Within PW6B95-D3(BJ)//ωB97X-D3(BJ), the gas-phase ligand exchange Pt(MeCp)(CH3)3 + BCl3 → Pt(MeCp)(CH3)2Cl + BCl2CH3 (remark: not checked against measurements) is found to have a ΔHr(T = 298 K) of -16.7 kJ/mol.
Within optB88-vdW//rev-vdW-DF2, Al(CH₂CHCH₂)I₂(a) → AlI₂(a) + CH₂CHCH₂(a), RhAl(110), Al/Rh termination (remark: this method puts whole depositions too far uphill; a pose with a barely broken bond is lower) is found to have a ΔE of reaction with adsorbates at infinite separation of 0.24 eV.
Within RPBE//r²SCAN+rVV10, the etch step CH3F(g) → CH3 (on 1 O) + F (on 1 Mg) (CH3F breaking its C-F bond) on clean (100) facet of MgO (1.41 nm² cell) (remark: not checked against measurements) is found to have an activation energy from the adsorbed state of 2.20 eV, a relative TS energy (separated reactants = 0) of 2.26 eV, an Ea,rev of 2.04 eV and an overall barrier height (largest energy of any state relative to any preceding state) of 2.26 eV.
AuSiY [P6₃/mmc, hexagonal] (r2SCAN structure) was studied in LAK + Boltzmann transport with a constant mean free path (remark: not checked against measurements), where its three-axis average of the transverse orbital MR at a field-mean free path product of 100 T nm equals 1.1 %, its three-axis average of the transverse orbital MR at a field-mean free path product of 1000 T nm equals 46 %, its orbital Δρ/ρ (B ∥ I, three-axis average, Bℓ = 100 T nm) equals 0.29 % and its orbital Δρ/ρ (B ∥ I, three-axis average, Bℓ = 1000 T nm) equals 6.8 %.